Q: What does rev-vdW-DF2 give for a 3-layer stack of InSe in AbbA BccB AbbA stacking (sites lettered from the bottom, anions in capitals, doped by two symmetric gates, carriers at 300 K, atoms held fixed) (remark: not checked against measurements)?
A: The share of the carriers on layer 1 from the bottom with 0.3×10¹³ holes per cm² is 0.26, the share of the carriers on layer 2 from the bottom with 0.3×10¹³ holes per cm² is 0.47, the share of the carriers on layer 3 from the bottom with 0.3×10¹³ holes per cm² is 0.26, the share of the carriers on layer 1 from the bottom with 0.3×10¹³ electrons per cm² is 0.31, the share of the carriers on layer 2 from the bottom with 0.3×10¹³ electrons per cm² is 0.37 and the share of the carriers on layer 3 from the bottom with 0.3×10¹³ electrons per cm² is 0.31.

Q: What does RPBE on rev-vdW-DF2 geometries give for one Re atom on free-standing monolayer 1H-TaS2 with one Ta vacancy (remark: the same calculation in r2SCAN+rVV10 missed its lab check; the top is a crossing of two electronic states)?
A: The energy relative to an adatom on the pristine sheet (at the transition state for passing through) is -0.80 eV.

Task: estimate the harmonic transition-state theory on RPBE//rev-vdW-DF2 result for decomposition of adsorbed Al(CH3)Cl to adsorbed AlCl and adsorbed CH3 on the Mo(111) surface.
Answer: log10 of the forward rate constant in s⁻¹ (200 °C) 9.9, log10 of the forward rate constant in s⁻¹ (300 °C) 10.5, log10 of the forward rate constant in s⁻¹ (400 °C) 11.0 and log10 of the backward rate constant in s⁻¹ (300 °C, per site at unit coverages) 10.5

Task: estimate the rev-vdW-DF2 result for rhodium triphosphide (space group Im-3) (remark: not checked against measurements).
Answer: formation energy (from solid Rh and black phosphorus) -0.60 eV per atom

Q: What does RPBE//r2SCAN+rVV10 give for the etch step SF4(g) → F (on 2 Sr) + F (on 3 Sr and 1 Ti) + SF2 (on 2 O and 2 Sr) (SF4 breaking its S-F bond) on adsorbate-free, SrO-terminated (001) slab of tetragonal SrTiO3 (1.21 nm² cell) (remark: not checked against measurements; the path starts from an adduct; the saddle covers only a later part of the step; the saddle covers only part of the step)?
A: The reverse barrier is 2.01 eV.

Q: What does ωB97X-D3(BJ) give for gaseous CrOCl⁺ (triplet, cation of: chlorooxochromium) (remark: a ground state's spin is unsure)?
A: The Cr-O distance is 1.499 Å, the Cr-Cl distance is 2.071 Å and the Cl-Cr-O angle is 126 degrees.

Q: What does PBE0-D3(BJ)/SMD//B3LYP-D4 give for the aqueous cleavage of the Si-N bond of Si(NH2)2-NH in the ring Si(NH2)2NH(SiH2NH) (a cluster model of silicon nitride) by water (3 further explicit waters, in pure water, associative path) (remark: this method missed its lab check)?
A: The Gibbs energy of the reactant complex relative to the separated reactants (25 °C) is 8.8 kJ/mol, the Gibbs energy of the first transition state relative to the separated reactants (Si-O forms and H transfer, 25 °C) is 66.5 kJ/mol, the Gibbs energy of the first intermediate relative to the separated reactants (adduct, 25 °C) is -25.3 kJ/mol, the Gibbs energy of the second transition state relative to the separated reactants (H transfer, 25 °C) is -18.5 kJ/mol, the Gibbs energy of the second intermediate relative to the separated reactants (adduct, 25 °C) is -23.0 kJ/mol and the Gibbs energy of the product complex relative to the separated reactants (25 °C) is -99.0 kJ/mol.

Task: estimate the PBEsol ΔSCF on r2SCAN geometries result for a Ti atom (bonded to 5 N at 1.99 to 2.14 Å and 1 F at 2.16 Å; bonded to the added F; in the electrode's outer plane) at interstitial F (2.0 Å into the monoclinic HfO2(010) from the electrode's outer plane) in a stack of (010)-oriented monoclinic HfO2 between two (001)-oriented TiN electrodes (remark: atoms' shifts narrowly missed their lab check; one small model of the interface; the stack has a lower, rebuilt form; includes a wider rearrangement of the stack; atoms move off their sites).
Answer: core-level Ti 2p3/2 binding energy (from the Fermi level, calibrated to one measured line) 455.52 eV, core-level Ti 2p binding-energy shift (relative to the mean line inside the electrode without the defect) 0.00 eV, initial-state part of the Ti 2p shift (relative to the mean line inside the electrode without the defect) -0.03 eV and final-state (screening) part of the Ti 2p shift (relative to the mean line inside the electrode without the defect) 0.03 eV

Q: What does r2SCAN+rVV10//rev-vdW-DF2 give for ZnCl + H → Zn + HCl (all species adsorbed on Ir(111)) (remark: the same calculation in rev-vdW-DF2 missed its lab check; no saddle was found on the path)?
A: The energy of the proposed path's top above the separately adsorbed reactants is 1.63 eV.

Task: estimate the LAK + Landauer transport result for the O impurity in a Σ3 [1-10](112) symmetric tilt boundary of FCC Rh (interstitial, 5.65 solute atoms per nm²) (remark: the same calculation in r2SCAN missed its lab check on pure metals' clean boundaries; the solute changed the boundary's structure; the functionals differ widely on the added resistance; may not be converged).
Answer: specific resistance added to the clean boundary's 0.099 fΩ m², specific resistance 0.447 fΩ m², mean electron reflection probability 51.0 % and Landauer conductance per area 1.142 ×10¹⁵ S/m²

Q: What does ωB97M-V//r2SCAN+rVV10 give for H2O2 on clean AlN(10-10) (coverage 1.08 per nm², intact) (remark: not checked against measurements; at best metastable, as a reacted form is lower in r2SCAN+rVV10)?
A: The adsorption energy (negative if bound) is -1.75 eV.

Task: estimate the PBE0-D3(BJ)//ωB97X-D3(BJ) result for gaseous RuO (name: ruthenium monoxide) (remark: not checked against measurements).
Answer: vertical electron affinity 1.18 eV, adiabatic electron affinity 1.18 eV and anion vertical detachment energy 1.19 eV